monoclinic molybdenum sulfide selenide (No. 8)
functional: r²SCAN
ρ: 5.61 g cm⁻³
energy relative to competing phases: 0 meV/atom
cohesive energy per atom: 4.56 eV/atom

tetragonal LaRuGe (No. 129)
functional: r²SCAN
ρ: 7.80 g cm⁻³
energy relative to competing phases: -23 meV/atom
cohesive energy per atom: 5.44 eV/atom
density of states at the Fermi level: 0.81 per eV per atom

orthorhombic Cs2PbZnO4 (No. 29), without spin polarization
functional: r²SCAN
ρ: 6.15 g cm⁻³
cohesive energy per atom: 3.50 eV/atom

tetragonal Li2MgNiAs2 (No. 122)
functional: r²SCAN+rVV10
ρ: 3.96 g cm⁻³
energy relative to competing phases: 205 meV/atom
cohesive energy per atom: 3.21 eV/atom

Cs12Ag5BiCuTa5Te24 (F222)
functional: r²SCAN+rVV10
ρ: 5.52 g cm⁻³
energy relative to competing phases: 25 meV/atom
cohesive energy per atom: 3.53 eV/atom

hexagonal Ba3SnO (No. 194)
functional: r²SCAN+rVV10
ρ: 5.63 g cm⁻³
energy relative to competing phases: 29 meV/atom
cohesive energy per atom: 4.24 eV/atom

Zr3Ga2Ge3Te (Pmmn)
functional: r²SCAN
ρ: 7.20 g cm⁻³
energy relative to competing phases: 29 meV/atom
cohesive energy per atom: 4.77 eV/atom
density of states at the Fermi level: 0.29 per eV per atom

Cu31O16 (R-3m)
functional: r²SCAN
ρ: 6.13 g cm⁻³
energy relative to competing phases: 40 meV/atom
cohesive energy per atom: 4.02 eV/atom
density of states at the Fermi level: 0.27 per eV per atom

Cu3Se2S (Cmcm)
functional: r²SCAN
ρ: 5.69 g cm⁻³
energy relative to competing phases: -6 meV/atom
cohesive energy per atom: 3.52 eV/atom
density of states at the Fermi level: 0.32 per eV per atom

InGa3As4 (P-43m)
functional: r²SCAN
ρ: 5.37 g cm⁻³
energy relative to competing phases: 20 meV/atom
cohesive energy per atom: 3.22 eV/atom

tetragonal RbGaGe4Se10 (No. 82)
functional: r²SCAN+rVV10
ρ: 3.60 g cm⁻³
energy relative to competing phases: 52 meV/atom
cohesive energy per atom: 3.42 eV/atom

CeTh6HfO16 (F-43m)
functional: r²SCAN
ρ: 9.54 g cm⁻³
energy relative to competing phases: 46 meV/atom
cohesive energy per atom: 7.85 eV/atom

triclinic EuIn11Ge6Te35I (No. 1)
functional: r²SCAN+rVV10
ρ: 5.14 g cm⁻³
energy relative to competing phases: 139 meV/atom
cohesive energy per atom: 2.88 eV/atom

Ca3AlN3 (P21/c)
functional: r²SCAN+rVV10
ρ: 3.11 g cm⁻³
energy relative to competing phases: -13 meV/atom
cohesive energy per atom: 4.80 eV/atom
measured: density 2.993 g/cm³ (monoclinic, single crystal, calculated from X-ray cell)

tetragonal RuIr2Zn9 (No. 139)
functional: r²SCAN
ρ: 10.99 g cm⁻³
energy relative to competing phases: 6 meV/atom
cohesive energy per atom: 3.05 eV/atom
density of states at the Fermi level: 0.32 per eV per atom

hexagonal LiNbSeS (No. 186)
functional: r²SCAN+rVV10
ρ: 5.19 g cm⁻³
energy relative to competing phases: 40 meV/atom
cohesive energy per atom: 4.89 eV/atom

tetragonal thorium silicate (No. 88)
functional: r²SCAN
ρ: 7.45 g cm⁻³
energy relative to competing phases: 44 meV/atom
cohesive energy per atom: 7.24 eV/atom
measured: ThSiO4 (thorite, I41/amd): density 6.7 g/cm³

cubic nickel germanide (No. 198)
functional: r²SCAN
ρ: 8.55 g cm⁻³
cohesive energy per atom: 4.35 eV/atom
density of states at the Fermi level: 0.244 per eV per atom

tetragonal NdNiB (No. 129)
functional: r²SCAN+rVV10
ρ: 6.94 g cm⁻³
energy relative to competing phases: 47 meV/atom
density of states at the Fermi level: 0.55 per eV per atom

tetragonal BaBeTe2 (No. 122)
functional: r²SCAN+rVV10
ρ: 5.41 g cm⁻³
energy relative to competing phases: 128 meV/atom
cohesive energy per atom: 3.94 eV/atom

hexagonal CsNb18V12Mo2Cr15Si8Te2 (No. 187)
functional: r²SCAN
ρ: 7.13 g cm⁻³
energy relative to competing phases: 139 meV/atom
cohesive energy per atom: 5.03 eV/atom
density of states at the Fermi level: 0.55 per eV per atom

Na4Ag2MnCl8 (I4/mmm)
functional: r²SCAN+rVV10
ρ: 3.21 g cm⁻³
energy relative to competing phases: 5 meV/atom
cohesive energy per atom: 3.31 eV/atom

η2-CuAl (No. 12)
functional: r²SCAN
ρ: 5.51 g cm⁻³
energy relative to competing phases: -13 meV/atom
cohesive energy per atom: 3.99 eV/atom
density of states at the Fermi level: 0.19 per eV per atom
measured: density 5.31 g/cm³ (η)

tetragonal CsRbLa2Th2Ti2O12 (No. 81)
functional: r²SCAN
ρ: 6.97 g cm⁻³
energy relative to competing phases: 142 meV/atom
cohesive energy per atom: 6.61 eV/atom